First-principles data

ClHgTl (P4/nmm, No. 129), (100) facet, 4.4 Å thick film by WC → ionization potential 5.7 eV
AlC2Hf (P4/mmm, No. 123), neutral hafnium vacancy (VHf), 32-site supercell by DFT (PBEsol) → density of states within about 0.4 eV of the Fermi level 0.520 states/eV per atom
TaW5 (C2/m, No. 12), (110) facet, 12.0 Å thick film by optPBE-vdW → calculated band gap 0.0 eV
C7Nb3Ta4 (R-3m, No. 166), substitutional germanium on the carbon site (GeC) (site 2 of 4), with 14.3% germanium by r2SCAN+SOC → density of states within about 0.4 eV of the Fermi level 0.398 states/eV per atom
AsBaSbZn2 (P4/nmm, No. 129), (100) facet, 9.7 Å thick film by DFT-LDA → calculated band gap 0.0 eV
ZnOsF6 (R-3), Bi substituting for Os, 1 in 4 by HSE06 hybrid DFT → density of states within about 0.4 eV of the Fermi level 0.132 states/eV per atom, spin polarisation near the Fermi level -100 %, net spin moment of the cell 7 μB, largest spin moment on one atom 1.384 μB
Mo3S5Se3Ti (Cm, No. 8), substitutional antimony on the selenium site (SbSe) (site 2 of 3), 1 of 6 replaced by DFT-LDA (remark: doubtful: it includes the strain energy of another functional's geometry) → substitution energy 1.8 eV
ClO3SeSm (Pnma, No. 62) by HISS → largest spin moment on one atom 4.864 μB
InK2NaP2 (C2/c, No. 15), neutral native phosphorus interstitial (P_i), 24-site supercell by r2SCAN meta-GGA → largest spin moment on one atom 0.176 μB
CoPdSb2 (P-3m1, No. 164), neutral palladium vacancy (VPd), 36-site supercell, all Δμ = 0 relative to the elemental phases by r2SCAN meta-GGA → defect formation energy 1.0 eV
Al4Ga3InN8 (P3m1, No. 156), substitutional germanium on the aluminum site (GeAl) (site 4 of 4), 1 of 12 replaced by HSE06 hybrid DFT → calculated widest gap near the Fermi level 2.130 eV, calculated gap between filled and empty levels 0.000 eV
AuO3Sc (Cmmm, No. 65) by LC-ωPBE → calculated widest gap near the Fermi level 8.032 eV, calculated gap between filled and empty levels 8.032 eV
ordered Sn0.25Si0.25Ge0.5 (Pmc21, No. 26), neutral germanium vacancy (VGe) (site 1 of 2), 32-site supercell, all Δμ = 0 relative to the elemental phases by r2SCAN meta-GGA (remark: doubtful) → defect formation energy 2.2 eV
K2InBiBr6 (R3), Ti substituting for Bi, 1 in 4 by PBE0-1/3 → calculated widest gap near the Fermi level 3.818 eV, calculated gap between filled and empty levels 3.818 eV, net spin moment of the cell 1 μB, largest spin moment on one atom 0.923 μB
YIrAl4Si2 (P4/mmm) by AM05 → density of states within about 0.4 eV of the Fermi level 0.317 states/eV per atom
tin monoxide (P212121, No. 19), (010) facet, 5.4 Å thick film by r2SCAN meta-GGA → surface energy 0.3 J/m²
GeSi5 (P21/m, No. 11), (010) facet, H-terminated 3.9 Å slab by r2SCAN meta-GGA → ionization potential 5.2 eV
orthorhombic lanthanum indate, substitutional sodium on the indium site (NaIn), 1 of 8 replaced by r2SCAN+rVV10 → net spin moment of the cell 1.997 μB, largest spin moment on one atom 0.196 μB
Sc6SiSn2Zn6 (C2/m, No. 12) by DFT-LDA → energy of formation -0.5 eV per atom
α-nickel molybdate (C2/m, No. 12), substitutional magnesium on the molybdenum site (MgMo) (site 1 of 2), 1 of 4 replaced by r2SCAN+rVV10 → net spin moment of the cell 6 μB, largest spin moment on one atom 1.630 μB
2Ha-tantalum diselenide, substitutional antimony on the selenium site (SbSe), with 2.78% antimony by r2SCAN+D3(BJ) → lattice constant a 3.449 Å, lattice constant c 13.06 Å, mean distance from the doped site to its 3 nearest neighbours 2.814 Å, change in volume per atom 0.752 %
Ba2PtPd (P21/m), (010) surface, 4.6 Å film by DFT (PBEsol) → calculated band gap 0.0 eV
MnV10 (C2/m, No. 12), (100) facet, 13.7 Å thick film by DFT-LDA → density of states within about 0.2 eV of the Fermi level 1.378 states/eV per atom
Mn2Cr3AlS8 (R-3m) by DFT (PBEsol) → largest spin moment on one atom 3.898 μB